First-principles data

tetragonal InMoZr2 (P4/mmm, tetragonal) was studied in DFT-r2SCAN, where its 300 K lattice-scattering resistivity in the basal plane equals 31.06 micro-ohm cm, its ρ_c (phonon-limited, 300 K) equals 53.07 micro-ohm cm, its electron-phonon coupling parameter equals 0.544 and its electron mean free path at 300 K equals 5.446 nm.

Within DFT-r2SCAN, tetragonal AlMoNbW (P4mm, tetragonal) is found to have a 300 K lattice-scattering resistivity in the basal plane of 40.27 micro-ohm cm, a ρ_c (phonon-limited, 300 K) of 40.78 micro-ohm cm, an electron-phonon coupling parameter of 0.625 and an electron mean free path at 300 K of 3.347 nm.

tetragonal Pt2Ta5Zr (P-4m2, tetragonal) was studied in DFT-r2SCAN, where its 300 K lattice-scattering resistivity in the basal plane equals 127.8 micro-ohm cm, its ρ_c (phonon-limited, 300 K) equals 90.13 micro-ohm cm, its electron-phonon coupling parameter equals 0.681 and its electron mean free path at 300 K equals 2.897 nm.

La2Pt (I4/mcm) (on the lattice of La2Ni) was studied in DFT-r2SCAN, where its 300 K lattice-scattering resistivity in the basal plane equals 128.8 micro-ohm cm, its ρ_c (phonon-limited, 300 K) equals 61.63 micro-ohm cm, its electron-phonon coupling parameter equals 1.120 and its electron mean free path at 300 K equals 1.956 nm.

Within DFT-PBEsol, Ga3NPAs (P3m1) (at 10 GPa) (remark: doubtful) is found to have a 300 K lattice-scattering resistivity in the basal plane of 58.84 micro-ohm cm, a ρ_c (phonon-limited, 300 K) of 116.7 micro-ohm cm, an electron-phonon coupling parameter of 0.197 and an electron mean free path at 300 K of 13.60 nm.

Within DFT-PBEsol, tetragonal NiCuHf (I4mm, tetragonal) (on the lattice of HfPdNi) is found to have a 300 K lattice-scattering resistivity in the basal plane of 17.58 micro-ohm cm, a ρ_c (phonon-limited, 300 K) of 20.56 micro-ohm cm, an electron-phonon coupling parameter of 0.286 and an electron mean free path at 300 K of 8.681 nm.

Within DFT-r2SCAN, Co2AlGa2 (P-3m1) is found to have a 300 K lattice-scattering resistivity in the basal plane of 17.28 micro-ohm cm, a ρ_c (phonon-limited, 300 K) of 19.55 micro-ohm cm, an electron-phonon coupling parameter of 0.348 and an electron mean free path at 300 K of 5.222 nm.

Within DFT-r2SCAN, hexagonal Mo2BGa (P63/mmc, hexagonal) is found to have a 300 K lattice-scattering resistivity in the basal plane of 17.71 micro-ohm cm, a ρ_c (phonon-limited, 300 K) of 30.22 micro-ohm cm, an electron-phonon coupling parameter of 0.320 and an electron mean free path at 300 K of 7.520 nm.